1. CsRbHg3Sn2S8 in P1: r²SCAN+D3(BJ)-ATM energy of mixing from Cs2Hg3Sn2S8 and Rb2Hg3Sn2S8 in the P-1 structure 0.734 meV/atom